DFT results

Formula; Symmetry; Case; Functional; Remark; Result
amorphous In-Ga-Zn-O (In:Ga:Zn = 2:1:3); -; "In atom (neighbours O at 2.15, 2.15, 2.21 and 2.28 Å; H at 1.75 Å; nearest metal Zn at 2.87 Å; 1.75 Å from the defect) at interstitial H (charge -1; as H on metal; nearest metals In at 1.8 Å, In at 2.5 Å, In at 2.9 Å, In at 3.2 Å and Zn at 3.3 Å)"; LAK ΔSCF on r²SCAN geometries; "not checked against measurements; a learned potential made the glass; usually not the lowest form at this charge; without the cell's charged background, about 0.2 eV higher per unit of positive charge"; core-level In 3d binding-energy shift (relative to its element's mean in the defect-free film) -0.10 eV
Ir on Ti's site in amorphous TiSi; -; mean over sites; r²SCAN; "not checked against measurements; a learned potential made the glass; sites were chosen for an easy hop of the host's atom"; barrier to hop into a neighbouring Ti vacancy 0.77 eV
amorphous Ga-Zn mixed oxide with a molar Ga-to-Zn ratio of 5:1; -; "O atom (bonded to 1 Ga and 2 Zn; to 2 Ga and 2 Zn without the defect; 2.58 Å from the defect) at an O vacancy holding one H (charge +1; as H on metal; the missing O was bonded to 2 Ga and 2 Zn; nearest metals Ga at 1.9 Å, Zn at 2.0 Å, Zn at 2.3 Å, Ga at 2.4 Å and Ga at 3.2 Å)"; HSE06 on r²SCAN geometries; "such values missed their lab check; a learned potential made the glass"; quadrupole coupling C_Q of ¹⁷O 5.46 MHz
bare Mo(110) surface; -; "reaction SiMe3(NHSiMe3) → C6H18NSi2* + H* (by C-H scission; SiMe3(NHSiMe3) = hexamethyldisilazane), lateral cell area 1.12 nm², under 10 Pa of gas"; transition-state theory on optB88-vdW//r²SCAN+rVV10; "r2SCAN+rVV10 missed its lab check on sticking probabilities; with estimated vibrations"; "Arrhenius activation energy of the reaction from the adsorbed state (250 °C) 0.44 eV; log10 of the rate constant of the reaction from the adsorbed state in s⁻¹ (250 °C) 9.3; log10 of the reverse rate constant in s⁻¹ (250 °C) -1.1; log10 of the reaction probability per collision (250 °C) -1.5"
2H-MoS2; P63/mmc; C on S's site next to F on S's site, 2H polytype, at the measured lattice, charge -1, atom: C with 3 Mo at 1.94 to 1.99 Å and 1 F at 2.51 Å, part of the defect; HSE06 ΔSCF on r²SCAN geometries; such values missed their lab check; core-level C 1s binding-energy shift (relative to C on S's site at charge -2) 0.84 eV
reaction InCl₃(OH₂)⁺(g) → InCl₃(g) + H₂O⁺(g); -; -; ωB97M-V//ωB97X-D3(BJ); not checked against measurements; dissociation energy at 0 K 2.96 eV
low-density amorphous InGaZnO₄ (5.24 g/cm³); -; "O atom (bonded to 2 In and 1 Zn; 3.65 Å from the defect) at an O vacancy (charge 0; the missing O was bonded to 1 In, 1 Ga and 1 Zn; nearest metals Zn at 1.7 Å, In at 1.7 Å, Ga at 2.8 Å, In at 3.1 Å and Ga at 3.3 Å)"; HSE06 on r²SCAN geometries; "such values missed their lab check; a learned potential made the glass; the sign means little, as η is near 1"; quadrupole coupling C_Q of ¹⁷O 4.72 MHz
surface decomposition of SiHCl* to SiH* + Cl* on the Si termination of tetragonal-phase MoSi₂(112); -; -; harmonic transition-state theory on rev-vdW-DF2; "this method missed its lab check on barriers; the surface itself rearranges"; log10 of the backward rate constant in s⁻¹ (300 °C, per site at unit coverages) 7.2
the reaction CCC* → C2* + C* on Si-terminated CoSi2(111); -; -; rev-vdW-DF2; "this method missed its lab check; the surface itself rearranges"; activation barrier from the adsorbed reactant 0.87 eV
TiSi2; Fddd; Ag migration by the vacancy mechanism, on Si's site, paired with a vacancy of Si, axes a < b < c; r²SCAN; not checked against measurements; solute-vacancy binding energy (positive if they attract) 0.64 eV
elemental silicon; -; C_Si–Clᵢ center, Cs configuration, almost trigonal C3v, q = -1; PBEsol at r²SCAN's lattice; -; "mean distance from C to 3 Si neighbours (for the defect's C, 64-site cell, one k-point) 1.910 Å; bond length Cl-Si (at the defect, 64-site cell, one k-point) 2.078 Å"
Cu adatom on a free-standing GaS monolayer containing a single top-layer S vacancy; -; -; HSE06+rVV10 on r²SCAN+rVV10 geometries; the same calculation in r2SCAN+rVV10 missed its lab check; "binding energy (at its deepest site, against the free atom, positive if bound) 2.51 eV; energy relative to the free atom (at the transition state for passing through) -0.77 eV; energy relative to an adatom on the pristine sheet (at its deepest site) -1.86 eV; energy relative to an adatom on the pristine sheet (at the transition state for passing through) -0.11 eV"